DFT results

crystal, symmetry, system, theory, remark, result
C₁₄H₁₄CuN₄O₈(100) slab, #2, "terminated by H (out of OH) over a half-occupied layer of H, a half-occupied layer of C, C, a half-occupied layer of H, a half-occupied layer of H, N, N, a half-occupied layer of C, C, C, a half-occupied layer of H, H, O (out of OH) and CO, from the bulk band edges", HSE06 hybrid DFT, -, ionization potential 4.78 eV
Ba₄TiN₄, #2, Ta_{Ti}, r2SCAN with HSE06 band edges, -, transition level below conduction band (+1/0) 0.02 eV
AlN, Fm-3m, interstitial Al, r2SCAN with HSE06 band edges, further charges may be stable, zero phonon line (hole capture at charge +2) 3.08 eV; relaxation energy (hole capture at charge +2) 1.56 eV; mean phonon energy (hole capture at charge +2) 65 meV; lower bound on the Huang Rhys factor (hole capture at charge +2) 24.1; classical barrier to nonradiative capture (hole capture at charge +2) 0.37 eV; emission peak if radiative (hole capture at charge +2) 1.52 eV
wurtzite GaN, P63mc, Hf on Ga's site, r2SCAN with HSE06 band edges, further charges may be stable, transition level above valence band (+1/0) 3.17 eV; transition level below conduction band (+1/0) 0.03 eV